First-principles data

| Compound | Space group | Case | Theory | Remark | Result |
|---|---|---|---|---|---|
| Hf2ZrNbS8 | P-4m2 | - | MACE-MPA-0 (machine-learned potential) | - | lowest zone-center optical phonon frequency (negative if imaginary) -26.68 cm^-1 |
| TaHf2C2Si | P3m1 | - | PET-OMat-S (machine-learned potential) | - | lowest zone-center optical phonon frequency (negative if imaginary) 49.99 cm^-1 |
| PNbAs2I2 | Imm2 | - | PET-OMAD-S (machine-learned potential) | - | lowest zone-center optical phonon frequency (negative if imaginary) 27.88 cm^-1 |
| WMoN2 | P3m1 | - | DFT-PBE | - | lowest zone-center optical phonon frequency (negative if imaginary) 94.65 cm^-1 |
| platinum disulphide (PtS2) | Fd-3m | on the lattice of SnS2 | PET-OMat-S (machine-learned potential) | - | lowest zone-center optical phonon frequency (negative if imaginary) 98.83 cm^-1 |
| La3Pt3Sb4 | I-43d | - | PET-MAD-S 1.6 (machine-learned potential) | - | lowest zone-center optical phonon frequency (negative if imaginary) 40.73 cm^-1 |
| Al3PAs2 | Imm2 | -1% uniaxial strain along [100] | DFT-PBE | - | lowest zone-center optical phonon frequency (negative if imaginary) 94.80 cm^-1; average ε∞ 9.039 |
| YSc2InN4 | I4/mmm | - | DFT-PBE | doubtful | lowest zone-center optical phonon frequency (negative if imaginary) 92.28 cm^-1; average ε∞ 10.24; n∞ (orientational average) 3.200 |